Calculated properties

GGA-PBEsol gives Ga2Al3Sb5 in I-4m2 a volume of 28.9 Å³/atom.
HISS predicts that a neutral missing O atom in terlinguaite (Hg2OCl) (32-atom host supercell) has a theoretical widest gap near the Fermi level of 2.549 eV and a theoretical gap between filled and empty levels of 2.549 eV.
evGW0@r2SCAN gives MgAs2P2 in P21/c a median energy of the optical transitions of 4.896 eV.
HSEsol gives a two-dimensional crystal of WMo4Se10 in Cm (2-layer stack) (remark: doubtful) an ionization potential of 5.57 eV.
SG4 gives Te substituting for Se (next to 3 Y) in La3Y2Se6 in C2/m (1 in 18) (remark: doubtful: it includes the strain energy of another functional's geometry) a substitution energy of 0.80 eV.
r2SCAN+SOC gives the (100) surface plane of Ca2Pt2Sn in Immm (6.7 Å thick) (remark: doubtful: it includes the strain energy of another functional's geometry) a surface energy of 1.02 J/m2.
r2SCAN+D3(BJ)-ATM gives the (100) surface plane of AgCuAl2S4 in I-42m (8.0 Å thick) an electron affinity of 4.88 eV.
r2SCAN+D3(BJ)-ATM predicts that Ag substituting for Hg in Cu2HgO4 in I41/a (site fraction 1/4) has a net spin moment of the cell of 1 μB and a largest spin moment on one atom of 0.353 μB.
GGA-PBEsol gives P substituting for N (site 3 of 8) in Ta2WMo5N8 in P3m1 (4.17% P) a density of states within about 0.4 eV of the Fermi level of 0.379 states/eV per atom.
HSE predicts that a neutral missing Hf atom in ScHf2Co4Si4 in C2/m (33-atom host supercell) has a density of states within about 0.4 eV of the Fermi level of 0.421 states/eV per atom.
r²SCAN gives Mg8In6AlCd in I4/mmm a density of 4.834 g/cm³, a mean distance to the nearest neighbour of 3.099 Å, a lattice constant a of 4.515 Å, a lattice constant c of 34.48 Å, a mean distance from Cd to its 12 nearest neighbours of 3.077 Å and a mean distance from Al to its 12 nearest neighbours of 3.077 Å.
MVS gives CaMgZn2Al in I-4m2 a density of states within about 0.2 eV of the Fermi level of 0.450 states/eV per atom.
PBEsol+DMFT predicts that Co substituting for Pt in LaPtCu4 in P-6m2 (site fraction 1/6) has a largest lasting moment of a d shell in the paramagnet of 0.423 μB and a largest instantaneous moment of a d shell of 1.481 μB.
TASK predicts that the (010) surface plane of Cd4HgS5 in Imm2 (10.3 Å thick) has a theoretical band gap of 2.24 eV.
rMS-RPBEl gives the (010) surface plane of Pt5Pd4 in Immm (16.5 Å thick) a work function of 4.96 eV.
SevenNet-l3i5 (machine-learned potential) gives Hf4NbN5 in I4/m a lowest optical phonon at the zone centre (negative if imaginary) of 106.9 cm⁻¹.
GGA-PBEsol predicts that TaNbAs4 in P1 has a bulk modulus of 142 GPa.
r²SCAN gives CdFeGe2O6 in C2/c a magnetic moment of 0.41 μB/atom.
LDA predicts that a neutral In vacancy (next to 2 Hg and 4 Te) in In4HgTe3 in P2/c (32-atom cell, from the pure elements) (remark: doubtful: it includes the strain energy of another functional's geometry) has a formation energy of 0.80 eV.
MACE-MPA-0 (machine-learned potential) gives Pd8Ga6SnGe in R3 a formation energy of -0.61 eV/atom.
HSE gives Sn substituting for Pb in CsPbInCl6 in P312 (site fraction 1/6) a theoretical widest gap near the Fermi level of 3.796 eV and a theoretical gap between filled and empty levels of 3.796 eV.
r²SCAN gives AlB2N2P in I-4m2 a volume of 9.4 Å³/atom.
r²SCAN predicts that the (010) surface plane of FeRhS4 in P21/c (11.0 Å thick) has a surface energy of 0.51 J/m2.
GGA-PBEsol gives T-YTaO4 in I41/a an onset of strong absorption (10 per μm) of 4.765 eV, a reflectance at 589 nm of 15.68 %, a refractive index at 589 nm of 2.311, an extinction coefficient at 589 nm of 0.000, a refractive index at 193 nm of 2.654 and an extinction coefficient at 193 nm of 0.911.
r²SCAN predicts that the (100) surface plane of Mg2YAu in Cmcm (10.9 Å thick) has a surface energy of 1.11 J/m2.
N12 gives a neutral missing O atom (site 3 of 3) in beta-Ni2P2O7 (33-atom host supercell) (remark: not the ground state) a net spin moment of the cell of 12 μB and a largest spin moment on one atom of 1.595 μB.
HSE predicts that the (11-20) surface plane of Ga3N2P in P3m1 (5.1 Å thick) (remark: doubtful: it includes the strain energy of another functional's geometry) has a surface energy of 0.91 J/m2.
HSE gives AgCu5 in Cmmm (remark: doubtful: it includes the strain energy of another functional's geometry) a formation energy of 0.06 eV/atom.
GGA-PBEsol predicts that Hg substituting for Zn (next to 1 Pd and 9 Zn) in LaPdZn11 in P-1 (site fraction 1/22) has a density of states within about 0.4 eV of the Fermi level of 0.334 states/eV per atom.
PET-MAD-S 1.6 (machine-learned potential) predicts that CsRbPdS2 in Imm2 has a volume of 27.9 Å³/atom.
HSE gives neutral Au on the Te site in LiLa2AuO2Te2 in P-4m2 (32-atom host supercell, chemical potentials taken from the elemental phases) (remark: doubtful: it includes the strain energy of another functional's geometry) a formation energy of 2.35 eV.
LDA predicts that MgCo2P2 in Fmmm has a density of states within about 0.4 eV of the Fermi level of 0.538 states/eV per atom.